DFT results

Formula & Space group & Theory & Result \\
\hline
Ta2Nb5W & I4/mmm & DFT-r2SCAN & unscreened plasma energy of free electrons 7.63 eV; least unscreened plasma energy over polarisations 6.88 eV; lowest plasmon 11.51 eV; plasmonic quality −ε1/ε2 at 633 nm 0.04; sunlight absorbed by an opaque piece 32 %; daylight through a 10 nm film 23 % \\
Hf4InGe7 & I-4m2 & DFT-r2SCAN & unscreened plasma energy of free electrons 2.92 eV; least unscreened plasma energy over polarisations 1.89 eV; lowest plasmon 17.81 eV; sunlight absorbed by an opaque piece 41 %; daylight through a 10 nm film 15 %; width of hyperbolic range 0.00 eV \\
GaCu₂Sc & P6₃/mmc & DFT-r2SCAN & unscreened plasma energy of free electrons 4.58 eV; least unscreened plasma energy over polarisations 3.40 eV; lowest plasmon 13.89 eV; sunlight absorbed by an opaque piece 44 %; daylight through a 10 nm film 29 %; width of hyperbolic range 0.00 eV \\
Ga₂Zn₃La & C2/m & DFT-r2SCAN & unscreened plasma energy of free electrons 3.77 eV; least unscreened plasma energy over polarisations 3.27 eV; lowest plasmon 13.02 eV; sunlight absorbed by an opaque piece 40 %; daylight through a 10 nm film 15 %; width of hyperbolic range 0.00 eV \\